| Crystal | Symmetry | Case | Theory | Remark | Result | experimental value |
|---|---|---|---|---|---|---|
| NbW4(01-18) | R-3m | - | r2SCAN | - | work function Φ 4.4 eV | - |
| UPt4 | Imma | - | r2SCAN | - | ΔEf -0.7 eV per atom | - |
| Y2Cd | I4/mmm | - | r2SCAN+rVV10 | - | elongation of the equilibrium morphology 1; particle flatness (Wulff model) 1; area-weighted mean surface energy from the Wulff construction 1.15 J/m2; energy of formation for a particle 5 nanometres in size 0.008 eV per atom; equilibrium morphology sphericity 0.94 | - |
| Ga4Sb3As | P-43m | Cd_i center | r2SCAN+rVV10, against HSE06's band edges | - | donor energy level below the bottom of the conduction band 0.06 eV; energy separation between the deepest defect level and the nearest band edge 0.11 eV | - |
| Hg5Se | C2/m | - | r2SCAN+rVV10 | - | total magnetic moment per atom 0.0 Bohr magnetons per atom | - |
| CaNbN2 | R-3m | - | PBEsol | - | shear modulus 148 GPa; tensile modulus 359 GPa | - |
| Hf(CN2)2 | Pbcn | - | DD-r2SCANH with spin-orbit coupling | - | theoretical band gap 4.8 eV | - |
| TlZnAsO4 | P2_1 | - | r2SCAN+rVV10 | - | calculated density 6.20 g/cm³; formation energy with respect to competing phases -25 meV per atom; cohesive energy 4.10 eV per atom | - |
| Sr3Ga2O6 | I4/mmm | - | G₀W₀@r2SCAN (with r2SCAN's spin-orbit coupling added) | - | smallest direct bandgap in single-shot GW (G₀W₀) with spin–orbit effects 4.19 eV; theoretical difference between the direct and fundamental band gaps (G0W0+SOC) 0.72 eV | - |
| AgZnGaS3 | I-42d | - | HSE06+D3 | - | theoretical band gap 2.5 eV | - |
| Na2TiTeO6 | R3 | - | HSE06 | - | theoretical direct band gap 4.51 eV | - |
| Nb6Mo5Os | Immm | - | r2SCAN | - | mean energy for a set of vacant lattice sites 2.83 eV | - |
| CuCd2GaTe4 | I-42m | - | HSE06+D3 | - | total magnetic moment per atom 0.0 Bohr magnetons per atom | - |
| Ca47CrSn16O16 | I4/mmm | - | r2SCAN | - | bulk modulus K 61 GPa | - |
| CaGa2O4 (calcium gallate) | P2_1/c | - | an optimally tuned hybrid (PBE-based, with a spin-orbit correction) | - | theoretical Eg^dir − Eg (optimally tuned hybrid) 0.00 eV | - |
| Sr2GeSe4 | Ama2 | - | r2SCAN | - | ΔEf -1.5 eV per atom | - |
| UNiZn | P-62m | - | r2SCAN | - | calculated density 11.86 g/cm³; formation energy with respect to competing phases 47 meV per atom; cohesive energy 4.06 eV per atom; N(EF) 0.63 per eV per atom | - |
| Y3O4Br | Cmcm | - | r2SCAN | - | ΔEf -3.6 eV per atom | - |
| In4Sb3As | P-43m | Ni on In's site | the study of a defect (r2SCAN+rVV10, against HSE06's band edges) | - | E_form (mid-gap Fermi level, growth conditions favoring the defect) 1.88 eV | - |
| DyTl | Pm-3m | - | r2SCAN | - | calculated density 11.40 g/cm³; formation energy with respect to competing phases 20 meV per atom; N(EF) 0.69 per eV per atom | - |
| CaZrP2 | R-3m | - | r2SCAN | - | bulk modulus K 86 GPa | - |
| SrZn2O3 | Immm | - | r2SCAN | - | volume per atom 12 Å3/atom | - |
| La2Al3Si | Pmm2 | - | r2SCAN | - | calculated density 4.40 g/cm³; formation energy with respect to competing phases 8 meV per atom; cohesive energy 4.52 eV per atom; N(EF) 0.38 per eV per atom | - |
| SrZn3Ga | I4mm | - | r2SCAN | - | calculated density 5.85 g/cm³; formation energy with respect to competing phases 22 meV per atom; cohesive energy 2.14 eV per atom; N(EF) 0.42 per eV per atom | - |
| Ga4GeSb2Te | I-42m | - | r2SCAN | - | calculated density 5.41 g/cm³; formation energy with respect to competing phases 5 meV per atom; cohesive energy 3.05 eV per atom | - |
| K2SnSe3 | Cmce | - | r2SCAN+rVV10 | - | ΔEf -1.1 eV per atom | - |
| V4Ga2N | I41/amd | - | r2SCAN | - | largest atom-resolved magnetic moment 0.91 Bohr magnetons; Js 0.32 T; modulus of the electron spin polarization P(EF) 15 %; ferromagnetic stabilization energy relative to the lowest competing magnetic order -22 meV per magnetic atom | - |
| MgSnBi2 | I-42d | - | r2SCAN+rVV10 | - | bulk modulus K 36 GPa | - |
| Gd4Ga2O9 | P2_1/c | - | r2SCAN | the magnetic order is undecided | largest atom-resolved magnetic moment 6.86 Bohr magnetons; Js 0.00 T; ferromagnetic stabilization energy relative to the lowest competing magnetic order -3 meV per magnetic atom | - |
| Ba3In2O6 | I4/mmm | - | an optimally tuned hybrid (PBE-based, with a spin-orbit correction) | - | theoretical Eg^dir − Eg (optimally tuned hybrid) 0.71 eV | - |
| GaSiO3 | P21 | - | r2SCAN+rVV10 | - | calculated density 3.38 g/cm³; formation energy with respect to competing phases 122 meV per atom; cohesive energy 5.68 eV per atom | - |
| cubic zirconium(IV) nitride | - | - | HSE06 | - | theoretical band gap 1.6 eV | band gap = 1.6 eV (cubic Th3P4 type, direct; spectroscopy combined with theory, soft X-ray spectroscopy) |